Computed values

compound & symmetry & theory & derivative of the HSE06 energy gap with respect to ln V [eV] & derivative of the minimum direct HSE06 bandgap with respect to ln V [eV] \\
\hline
BaLuCuTe3 & Cmcm & HSE06 under pressure (with r²SCAN+rVV10's cells and pressures) & 2.83 & 1.38 \\